MeSO3H adsorbed on TiN(111), with a full layer of NH in the places of the next N (molecular adsorbate, areal density 1.08 nm⁻²) was studied in r²SCAN+rVV10 (remark: an idealized termination; at best metastable, as a reacted form is lower in r2SCAN+rVV10), where its surface deformation energy equals 0.24 eV, its deformation energy of the adsorbate equals 0.13 eV, its ΔE_int of the deformed adsorbate and slab equals -1.16 eV and its ΔEc,nl on adsorption (nonlocal dispersion term) equals -0.31 eV.